- CGe4Si7 [Cm]: SevenNet-0 (machine-learned potential) formation energy 0.2 eV atom⁻¹
- trigonal MgBe2As2 [P-3m1]: MACE-MPA-0 (machine-learned potential) formation energy -0.3 eV atom⁻¹
- orthorhombic Ti2NbVSi8 [C222]: PBE formation energy -0.5 eV atom⁻¹
- monoclinic ordered W0.5Mo0.5S0.25Te1.75 [Cm]: LDA (remark: doubtful: it includes the strain energy of another functional's geometry) formation energy -0.3 eV atom⁻¹
- ScGa2AlO6 [R3]: r²SCAN (remark: doubtful: it includes the strain energy of another functional's geometry) formation energy -2.8 eV atom⁻¹
- rhombohedral K4CdAs2 [R-3m]: PET-OMat-S (machine-learned potential) formation energy -0.4 eV atom⁻¹
- tetragonal ordered Ba0.5Sr0.25Ca0.25TiO3 [I4/mmm]: PBE (remark: doubtful: it includes the strain energy of another functional's geometry) formation energy -3.1 eV atom⁻¹
- hexagonal Mn2BiP2 [P6_3/mmc]: LDA (remark: doubtful: it includes the strain energy of another functional's geometry) formation energy 0.1 eV atom⁻¹
- spinel trinickel tetrasulfide: LDA formation energy -0.6 eV atom⁻¹; vs experiment: formation enthalpy = -301.2 kJ/mol (298 K)
- Ni4SiGe3 [R3]: AM05 (remark: doubtful: it includes the strain energy of another functional's geometry) formation energy -0.3 eV atom⁻¹
- tetragonal Ba2YTi3O8 [P4/mmm]: MACE-MPA-0 (machine-learned potential) formation energy -3.2 eV atom⁻¹
- tetragonal hafnium dioxide: PBEsol formation energy -3.7 eV atom⁻¹; vs experiment: HfO2 (phase not stated): formation enthalpy = -273.6 kcal/mol (298.15 K, combustion calorimetry)
- trigonal stannic oxide [P3_221]: PBEsol formation energy -1.4 eV atom⁻¹; vs experiment: SnO2 (tetragonal, P42/mnm): formation enthalpy = -580.7 kJ/mol, or -2.006 eV/atom (298 K)
- cubic RbHgCl3 [Pm-3m]: r²SCAN formation energy -1.3 eV atom⁻¹
- orthorhombic copper silver sulfide [Cmcm]: LDA formation energy -0.1 eV atom⁻¹
- cubic Ti4Ni7Ge6 [Im-3m]: PW91 (remark: doubtful: it includes the strain energy of another functional's geometry) formation energy -0.5 eV atom⁻¹
- rhombohedral Si2CGe [R3m]: PBEsol formation energy 0.3 eV atom⁻¹
- Al3As2Sb [P3m1]: SevenNet-l3i5 (machine-learned potential) formation energy -0.4 eV atom⁻¹
- ZnSnN2 [P3m1]: revPBE formation energy 0.1 eV atom⁻¹
- orthorhombic AuBiCl4 [Cmmm]: rev-vdW-DF2 formation energy -0.7 eV atom⁻¹
- tetragonal SiTa [I-4m2]: PET-OMAD-S (machine-learned potential) formation energy 0.1 eV atom⁻¹
- trigonal ZrWMo2N4 [P-3m1]: SCAN (remark: doubtful: it includes the strain energy of another functional's geometry) formation energy -0.6 eV atom⁻¹
- monoclinic ordered In0.625Ga0.125Al0.25As0.75Sb0.25 [Pm]: WC (remark: doubtful: it includes the strain energy of another functional's geometry) formation energy -0.2 eV atom⁻¹
- tetragonal SrPbSn2Se6 [P4/mmm]: r²SCAN (remark: doubtful: it includes the strain energy of another functional's geometry) formation energy -0.5 eV atom⁻¹
- tetragonal Cu6PbSb [P4/mmm]: PBEsol (remark: doubtful: it includes the strain energy of another functional's geometry) formation energy 0.2 eV atom⁻¹
- hexagonal LuCo4B [P6/mmm], ferromagnetic: PBEsol formation energy -0.3 eV atom⁻¹
- tetragonal Hf2NbTiO8 [P-42m]: PBE (remark: doubtful: the run may have ended in a false, metastable or unconverged electronic or spin state) formation energy -3.1 eV atom⁻¹
- K2MnP2O7 [P-421m]: PBE+U formation energy -2.7 eV atom⁻¹
- TaCl5 [P21/c]: optB88-vdW formation energy -1.6 eV atom⁻¹; vs experiment: TaCl5 (C2/m): formation enthalpy = -860.4 kJ/mol (298 K)
- hexagonal Lu2MoN2O2 [P-6m2]: PBEsol formation energy -1.9 eV atom⁻¹
- BaZrSi2 [Amm2]: r²SCAN (remark: doubtful: it includes the strain energy of another functional's geometry) formation energy -0.4 eV atom⁻¹
- TaN [P63/mmc]: LDA (remark: doubtful: it includes the strain energy of another functional's geometry) formation energy -1.6 eV atom⁻¹; vs experiment: TaN (phase not stated): formation enthalpy = -243.3 kJ/mol (298 K)